Simulation summary

compound & system & theory & remark & ΔZPE of adsorption before reaction [eV] & change in zero-point energy from the separated reactants to the product [eV] \\
\hline
Si0.5Ge0.5(100) in which every dimer has its Si capped by OH and its Ge by H, on alternate sides of the row & etch step (*GeH)(*Si)2Si(OH) + HCl(g) → (*Si)2SiCl(OH) + *GeH2 (HCl breaking the Si-Ge dimer bond), Si site with starting neighbours O 1.66 Å, Si 2.35 Å, Si 2.37 Å, Ge 2.47 Å, cell area 1.22 nm² & r2SCAN+rVV10 & one random arrangement of the alloy & 0.05 & 0.07 \\